r2SCAN meta-GGA run on Ge on the Al site at the (101)[010] symmetric tilt grain boundary in θ-CuAl2, most stable site, one solute atom per 0.92 nm² (remark: a lower structure of the clean boundary exists) finished: distance from the Ge solute to the nearest Cu atom = 2.53 Å, distance from the Ge solute to the nearest Al atom = 2.55 Å, Bader charge of the germanium solute = -0.70 e, volume of the Voronoi polyhedron around the Ge solute = 16.0 Å³